Computed values

## MgNi3Sn3 in R-3, No. 148
r²SCAN results
magnitude of CQ(Ni): 9.58 MHz
highest pure quadrupole resonance frequency of nickel: 5.13 MHz
Vzz at the Sn nucleus: -13.6 ×10²¹ V/m²
asymmetry parameter of the electric field gradient at Sn: 0.68

## CoMn4O8 in C2/m, No. 12
r2SCAN+U results
compression modulus: 110 GPa

## Mn7PtN2 in P4/mmm, No. 123
r²SCAN results
⟨V_Bader⟩(Mn): 12.0 Å³
⟨V_Bader⟩(Pt): 22.9 Å³
⟨V_Bader⟩(N): 9.7 Å³

## Ba2AuO4 in I4/mmm, No. 139
r²SCAN results
elastic modulus c11: 193 GPa
elastic modulus c12: 74.3 GPa
elastic modulus c13: 58.0 GPa
elastic modulus c33: 205 GPa
elastic modulus c44: 38.3 GPa
elastic modulus c66: 39.9 GPa

## CaY2GaN in P4/mmm
r²SCAN results
first-neighbor distance r(Ca–N): 2.37 Å
first-neighbor distance r(Y–N): 2.38 Å
first-neighbor distance r(Y–Ga): 3.36 Å

## ScPd in Pnma, No. 62
r²SCAN results
average partial charge on scandium by Bader partitioning: 1.57 e
average partial charge on palladium by Bader partitioning: -1.57 e

## YPd4Sn3 in Pm, No. 6
r²SCAN results
volume: 19.4 Å^3/atom

## KGdCuS3 in Cmcm, No. 63
HSE results
calculated band-gap energy: 0.49 eV

## Ni3PdPt3 in R-3
HSE results
calculated band-gap energy: 0.00 eV

## La3BiMn8O20 in Pm, No. 6
r2SCAN+U results
occupation n_6p per Bi atom: 1.2
centroid of the occupied Bi 6p PDOS (E_VBM = 0): -3.92 eV
occupation n_3d per Mn atom: 4.8
centroid of the occupied Mn 3d PDOS (E_VBM = 0): -3.59 eV
occupation n_2p per O atom: 4.9
centroid of the occupied O 2p PDOS (E_VBM = 0): -2.81 eV

## LiTl2MnF6 in I4/mmm, No. 139
r2SCAN+U results
occupation n_2p per F atom: 5.6
centroid of the occupied F 2p PDOS (E_VBM = 0): -3.39 eV

## Fe4B6O12S in Cm
HSE results
largest absolute integrated magnetization in any Fe atomic sphere: 3.34 Bohr magnetons